Simulation summary

Within BEEF-vdW, a neutral yttrium monovacancy (next to 3 P and 3 S) in Y8P3S4 [C2/m] (30-atom simulation cell) is found to have a near-Fermi-level density of states (DOS, window half-width ≈ 0.4 eV) of 0.357 states/eV per atom. Within MACE-MPA-0 (machine-learned potential), Te substituting for As in Al4P2AsSb [Amm2] (1 in 6) is found to have an energy of substitution of 0.48 eV.